DFT results

r2SCAN meta-GGA run on La3Pt3Si7 (Amm2) finished: electrons per atom (filled shells, La 5d) = 2.3, band centre from the Fermi level (filled shells, La 5d) = -2.99 eV, electrons per atom (filled shells, La 4f) = 0.2, band centre from the Fermi level (filled shells, La 4f) = -1.99 eV, electrons per atom (filled shells, Pt 5d) = 8.9, band centre from the Fermi level (filled shells, Pt 5d) = -4.65 eV
r2SCAN meta-GGA run on tetragonal SrPt4Si4 (I4/m, No. 87) finished: field gradient Vzz (Sr) = 7.73 ×10²¹ V/m², field gradient's asymmetry (Sr) = 0.00, quadrupole coupling size (Sr) = 57.0 MHz, highest NQR line (Sr) = 9.50 MHz, field gradient Vzz (Si) = 2.12 ×10²¹ V/m², field gradient's asymmetry (Si) = 0.19